At the r2SCAN meta-GGA level, P at the Ir(111)/TiN(111) coincidence interface with Ti-terminated TiN (one solute atom per 1.02 nm², matched at 16:13 surface cells, rotated by 13.9°, TiN strained by 0.8% and 0.8%) (remark: not checked against measurements; an idealized interface, with no sites tried inside the TiN; the conductor would break within itself first) shows an E_seg,FS (solute, bulk Ir substitutional site to TiN fracture surface, negative if bound) of -3.46 eV. According to r2SCAN meta-GGA, sigma-5 (310)[001] symmetric tilt grain boundary in fcc Ir with F impurity (one solute atom per 0.94 nm²) (remark: not checked against measurements; a lower, rearranged form isn't counted) has a FS segregation energy with the solute in its most stable site on either fracture surface, substitutional site in bulk Ir as zero (negative = bound) of -5.14 eV. At the r2SCAN meta-GGA level, S segregant at the Ta-terminated Ir(111)/WC-type TaN(0001) coincidence interface (one solute atom per 1.02 nm², matched at 16:13 surface cells, rotated by 13.9°, TaN strained by 2.7% and 2.7%) (remark: not checked against measurements; an idealized interface, with no sites tried inside the TaN; the host has moments that may be an artifact; the conductor would break within itself first) shows an E_seg,FS (solute, bulk Ir substitutional site to TaN fracture surface, negative if bound) of -6.71 eV. According to r2SCAN meta-GGA, O at the Ir(111)/β-Si3N4(0001) coincidence interface (one solute atom per 1.60 nm², matched at 25:3 surface cells, rotated by 30°, Si3N4 strained by 3.2% and 3.2%) (remark: not checked against measurements; an idealized interface, with no sites tried inside the Si3N4) has a free-surface segregation energy in iridium, solute on the Ir fracture surface, referenced to a bulk substitutional site (negative if bound) of -3.73 eV.